Simulation summary

Formula; Space group; Functional; Electron effective mass m* [mₑ]
Rb₃La₂AcTe₆; C2/m, #12; r2SCAN+rVV10; 0.57
C₉H₁₄O₃; P1̄, #2; r2SCAN+rVV10; 3.40
Rb₂USb₂Se₆; C2/m, #12; r2SCAN+rVV10; 30.00
Ba2FeSe3; Pnma; r2SCAN+rVV10; 15.00
K₂PdBr₄F₂; C2/m, #12; r2SCAN+rVV10; 0.73
CsMnAmSe₃; Cmcm, #63; r2SCAN+rVV10; 6.80
Bi₂TaO₅F; Pca2₁, #29; r2SCAN; 0.56
Ba4Bi2O; P21/m; r2SCAN+rVV10; 0.28